{"formula": "ScGaO3", "sg": "R3c, no. 161", "case": "on the lattice of InGaO3", "xc": "GGA-PBEsol", "mean nearest-neighbour distance [angstrom]": 1.984, "mean distance between the scandium site and the 6 closest atoms [angstrom]": 2.133}
{"formula": "InGaNBi", "sg": "P3m1, no. 156", "case": "+2.25% shear strain between [11-20] and [1-100]", "xc": "rev-vdW-DF2", "mean nearest-neighbour distance [angstrom]": 2.247, "min. Ga–1NN distance [angstrom]": 1.927, "maximum distance from Ga to its first-shell neighbors [angstrom]": 1.927}